Computed values

[rev-vdW-DF2//r2SCAN+rVV10] methylated amorphous SiO2 (a model of SiOCH), with 2.8 Si-CH3 and 1.4 OH per nm², reaction O-H* + Si(nPr)(OMe)3 → O-Si(nPr)(OMe)2* + MeOH (Si(nPr)(OMe)3 = trimethoxy(propyl)silane), 1.45 nm² cell (remark: not checked against measurements; one patch of a glass that a learned potential made; the slab may have a lower form): ΔE_r for forming the adsorbed products from the non-interacting reactants = -0.93 eV, overall reaction energy, separated reactants to separated products = -0.62 eV, E_des of the gaseous product = 0.30 eV
[rev-vdW-DF2] H₂* dissociation to 2 H* on CO/Ir(111) at a coverage of 5.8 CO/nm², 1.03 nm² cell (remark: not checked against measurements): reaction energy with each species adsorbed separately = -0.75 eV
[ωB97M-V//r2SCAN+rVV10] β-phase Si₃N₄(0001) with surface group densities of 6.0 nm⁻² (NH₂) and 6.0 nm⁻² (NH), reaction N-H* + SiH3(NSi2H6) → N-SiH2(NSi2H6)* + H2 (first ligand exchange), 1.50 nm² cell (remark: not checked against measurements): adsorption energy before reaction (negative if bound) = -0.55 eV, reaction energy ΔE, separated reactants → separated products = -0.78 eV, energy change from the separated reactants to the separated products, at the energetically preferred site found = -0.99 eV, reaction energy ΔE, separated reactants → adsorbed products (before desorption) = -0.73 eV
[r2SCAN+rVV10] bare Ru(0001), reaction HfI4 → HfI3* + I* at a full inhibitor layer of ethanol (bound by EtOH → C2H5O* + ½ H2; 5.7 per nm²), 1.57 nm² cell (remark: not checked against measurements; a product has no bond to the surface, and might desorb; includes a rearrangement of the surface; other bonds change too; the inhibitors move aside, over an unknown barrier): ΔE_r for forming the adsorbed products from the non-interacting reactants = -3.89 eV